First-principles data

Q: What does r²SCAN+rVV10 give for a nanosheet of rhombohedral GeSb₂Se₄ [No. 160] (layer number N = 1) (remark: doubtful)?
A: The valence band maximum below the vacuum level is 5.75 eV.

Q: What does r²SCAN give for the (110) tetragonal CsRb₄Br₅ surface [No. 139] (6.9 Å thick)?
A: The valence band maximum below the vacuum level is 5.94 eV.

Task: estimate the HISS result for the (001) monoclinic LaAl₃O₆ surface [No. 15] (10.9 Å thick).
Answer: valence band maximum below the vacuum level 7.49 eV

Q: What does HSE06 give for a nanosheet of orthorhombic MoSeTe [No. 44] (layer number N = 1)?
A: The valence band maximum below the vacuum level is 5.38 eV.

Q: What does HSE06 give for the (100) tetragonal CsRbBr₂F₂ surface [No. 107] (6.2 Å thick)?
A: The valence band maximum below the vacuum level is 5.39 eV.

Q: What does r²SCAN give for the (010) monoclinic LuBiO₄ surface [No. 15] (10.9 Å thick)?
A: The valence band maximum below the vacuum level is 7.40 eV.

Task: estimate the r²SCAN result for the (010) orthorhombic Rb₂CdFCl₃ surface [No. 71] (12.9 Å thick).
Answer: valence band maximum below the vacuum level 6.45 eV

Task: estimate the PBEsol result for the (100) surface of Si [P21/m] (14.2 Å film, hydrogen-capped).
Answer: valence band maximum below the vacuum level 4.92 eV

Q: What does HSE06+D3 give for a nanosheet of rhombohedral HfZr₂S₃Se₃ [No. 146] (layer number N = 1) (remark: doubtful)?
A: The valence band maximum below the vacuum level is 6.46 eV.

Q: What does HLE16 give for the (010) monoclinic In₃AlN₃P surface [No. 8] (10.7 Å thick)?
A: The valence band maximum below the vacuum level is 5.46 eV.

Q: What does r²SCAN+rVV10 give for the (101) tetragonal YTOS surface [No. 139] (11.1 Å thick)?
A: The valence band maximum below the vacuum level is 5.00 eV.

Q: What does HSE06 give for the (100) monoclinic SnGe₃ surface [No. 5] (slab thickness 10.4 Å, H-passivated)?
A: The valence band maximum below the vacuum level is 4.67 eV.